monoclinic WPt2Ni2 (110) surface in C2/m, film 9.5 angstroms in thickness by r²SCAN → surface energy γ 2.73 J m⁻²
monoclinic Mg2CdZnSe4 (010) surface in Cm, film 10.4 angstroms in thickness by mBEEF (remark: doubtful: it includes the strain energy of another functional's geometry) → surface energy γ 0.37 J m⁻²
orthorhombic In2Ga3P4As (100) surface in Imm2, film 4.0 angstroms in thickness by PBEsol → surface energy γ 0.60 J m⁻²
ZrCd in P4/nmm, (110) surface, 8.7 Å film by PBEsol → surface energy γ 1.46 J m⁻²
monoclinic IrPdSi2 (010) surface in P21/m, film 7.0 angstroms in thickness by mBEEF → surface energy γ 1.99 J m⁻²
orthorhombic Cs2LiSb (010) surface in Cmcm, film 13.1 angstroms in thickness by r²SCAN → surface energy γ 0.46 J m⁻²
orthorhombic GaAlSb2 (100) surface in Pmn21, film 8.7 angstroms in thickness by r²SCAN → surface energy γ 0.53 J m⁻²
IrIn3 in Cmcm, (010) surface, 9.6 Å film by PET-OMAD-S (machine-learned potential) → surface energy γ 0.91 J m⁻²
rhombohedral Sr2PtAl (11-20) surface in R3m, film 8.7 angstroms in thickness by MACE-MPA-0 (machine-learned potential) → surface energy γ 0.51 J m⁻²
monoclinic Rb2CdZn2S4 (010) surface in C2/m, film 5.8 angstroms in thickness by PBEsol → surface energy γ 0.56 J m⁻²
rhombohedral Mn3Fe3Co (11-20) surface in R3m, film 4.9 angstroms in thickness by PBEsol (remark: not the ground state; doubtful) → surface energy γ 3.20 J m⁻²
tetragonal Zr4TaN4 (001) surface in I4/m, film 4.6 angstroms in thickness by r²SCAN → surface energy γ 1.70 J m⁻²
NiAu2Zn3 in P4/mmm, (110) surface, 8.5 Å film by HSE06 (remark: doubtful: it includes the strain energy of another functional's geometry) → surface energy γ 1.05 J m⁻²
orthorhombic Ga3As2Sb (110) surface in Cmc21, film 4.0 angstroms in thickness by PBEsol → surface energy γ 0.48 J m⁻²
monoclinic Bi2O2Se (100) surface in C2/c, film 12.4 angstroms in thickness by r2SCAN+D4 → surface energy γ 0.33 J m⁻²
rhombohedral GaAl3PSb3 (11-20) surface in R3m, film 6.4 angstroms in thickness by PBEsol → surface energy γ 0.62 J m⁻²
Ga5PAs3Sb in Cm, (010) surface, 8.1 Å film by PET-OMAD-S+D3(BJ) (machine-learned potential) → surface energy γ 0.91 J m⁻²
orthorhombic CePdIn4 (110) surface in Cmcm, film 4.4 angstroms in thickness by BEEF-vdW (remark: doubtful: it includes the strain energy of another functional's geometry) → surface energy γ 0.77 J m⁻²
trigonal Sr2CN2F2 (11-20) surface in P-3m1, film 10.0 angstroms in thickness by HSE06 → surface energy γ 0.56 J m⁻²
tetragonal YMnSiN (100) surface in P4/nmm, film 5.4 angstroms in thickness by vdW-DF2 (remark: doubtful: it includes the strain energy of another functional's geometry) → surface energy γ 1.61 J m⁻²
tetragonal YCuAs2 (100) surface in I4/mmm, film 5.8 angstroms in thickness by r²SCAN → surface energy γ 1.31 J m⁻²
tetragonal LaPd4Sn2 (101) surface in I4/mcm, film 5.8 angstroms in thickness by PET-OMat-S (machine-learned potential) → surface energy γ 0.91 J m⁻²
TaCrN in P31m, (10-10) surface, 17.5 Å film by HSE06 (remark: doubtful: it includes the strain energy of another functional's geometry) → surface energy γ 2.63 J m⁻²
monoclinic Rb4Au2O (010) surface in C2/m, film 4.3 angstroms in thickness by r2SCAN+D3(BJ) → surface energy γ 0.26 J m⁻²
tetragonal NbNi4P2 (001) surface in P42/mnm, film 3.5 angstroms in thickness by SOGGA (remark: doubtful: it includes the strain energy of another functional's geometry) → surface energy γ 2.43 J m⁻²
Ni3AgSn2Sb in Cm, (010) surface, 8.2 Å film by LDA (remark: doubtful: it includes the strain energy of another functional's geometry) → surface energy γ 1.23 J m⁻²
cubic Pd6Ag2B (111) surface in Fm-3m, film 13.9 angstroms in thickness by r²SCAN → surface energy γ 1.29 J m⁻²
trigonal PtNi2Al3 (10-10) surface in P-3m1, film 7.2 angstroms in thickness by HISS (remark: doubtful: it includes the strain energy of another functional's geometry) → surface energy γ 1.96 J m⁻²
hexagonal ScPd2Ga (11-20) surface in P63/mmc, film 10.6 angstroms in thickness by HSE12s (remark: doubtful: it includes the strain energy of another functional's geometry) → surface energy γ 1.40 J m⁻²
PtCu2 in P-3m1, (11-20) surface, 4.0 Å film by MEAM (force field) → surface energy γ 1.69 J m⁻²
Mg2AgAlSe4 in I-42m, (100) surface, 11.9 Å film by MACE-MPA-0 (machine-learned potential) → surface energy γ 0.71 J m⁻²
Hf2InC in R3m, (11-20) surface, 8.2 Å film by vdW-DF (remark: doubtful: it includes the strain energy of another functional's geometry) → surface energy γ 2.12 J m⁻²